DFT results

GaAl3Cd2S8 (space group C2, no. 5)
functional: PBEsol
V/N: 22.1 Å^3/atom

ZnGeN2 (space group P21/c), (010) surface, 15.9 Å film
functional: RPBE
VBM depth below vacuum: 5.65 eV